AuCuInGaTe3Se (space group P1) / PBEsol / bulk modulus 55 GPa
Cs2RbWO3F3 (space group R3) / PBEsol / bulk modulus 34 GPa
P4SeS (space group P-1) / rVV10 / bulk modulus 28 GPa
SnSi9 (space group I-4) / GFN1-xTB (tight binding) / bulk modulus 86 GPa
Rb2K2CdBi2 (space group R-3m) / PET-OMat-S (machine-learned potential) / bulk modulus 10 GPa
In5Ga2P3Bi4 (space group R3m) / PET-MAD-S 1.6 (machine-learned potential) / bulk modulus 44 GPa
Fr2AsIBr4 (space group I4mm) / PBEsol / bulk modulus 10 GPa
Cd3ZnSe3Te (space group Cm) / MACE-MPA-0 (machine-learned potential) / bulk modulus 41 GPa
Nb3Se (space group Pm-3n) / r2SCAN / bulk modulus 167 GPa
MoWNi8 (space group P4/m) / PBEsol / bulk modulus 258 GPa
RbPBr6 (space group C2/m) / PBEsol / bulk modulus 9 GPa
Ti6PdIn (space group Pm-3) / r2SCAN / bulk modulus 129 GPa
VPdNi2Ge2 (space group P4mm) / PBEsol / bulk modulus 185 GPa
YIr2GeP (space group I4mm) / PET-OMat-S (machine-learned potential) / bulk modulus 157 GPa
In4Al4SbAs7 (space group R3m) / PET-MAD-S 1.6 (machine-learned potential) / bulk modulus 60 GPa
InGaAlAs3 (space group P3m1) / PET-OMat-S (machine-learned potential) / bulk modulus 57 GPa